Calculated properties

We ran r2SCAN meta-GGA on AcIr2Si2 (space group #14) and found that its shear modulus G is 47 GPa and its Young's modulus is 127 GPa.
We ran HSE06 hybrid DFT on Ge2K2O7Si (space group #4) and found that its theoretical energy band gap is 5.07 eV.